Computed values

Zr2As3PS12 [No. 6] / PBE / directionally averaged hole effective mass (harmonic mean) 0.899 m_e / polycrystalline shear modulus in the Voigt-Reuss-Hill approximation 7.90 GPa / VRH-averaged elastic modulus E 20.17 GPa / highest Γ-point phonon frequency of the simulation cell 606.8 cm^-1 / formation energy referenced to the P42/m phases of ZrP2S6 and ZrAs2S6 0.611 meV per atom / Poisson's ratio (Voigt–Reuss–Hill average) 0.277
LuTaO4 [Pc] / PBE / directionally averaged hole effective mass (harmonic mean) 2.575 m_e